| compound | method | remark | n-type SBH [eV] | p-type SBH [eV] |
|---|---|---|---|---|
| NdScO₃(101) contacted by CrB(010) | r²SCAN+rVV10 with HSE06 band edges | this method failed a lab check: a barrier's change between two metals on one substrate; 4f levels left out | 2.96 | 3.16 |
| Cs₂O(0001) contacted by TaC(100) | r²SCAN+rVV10 with HSE06 band edges | this method failed a lab check: a barrier's change between two metals on one substrate | 1.73 | 0.54 |
| Er₅Si₃ on Si(111), with interfacial Pd | r²SCAN with HSE06 band edges | this method failed its lab check; 4f levels left out | 0.28 | 0.84 |
| Cr₃Ga on c-BN(110) | r²SCAN with HSE06 band edges | this method failed its lab check | 3.12 | 2.67 |
| MoNi3 on GaN(10-10) | r²SCAN with HSE06 band edges | this method failed its lab check | 0.84 | 2.31 |
| WSi₂ on Si(001), with interfacial Ca | r²SCAN with HSE06 band edges | this method failed its lab check | 0.32 | 0.80 |
| TaB on GaP(001) | r²SCAN with HSE06 band edges | this method failed its lab check | 1.01 | 1.22 |
| CaF₂(110) contacted by NdPt₂(110) | r²SCAN+rVV10 with HSE06 band edges | this method failed a lab check: a barrier's change between two metals on one substrate; 4f levels left out | 2.78 | 6.71 |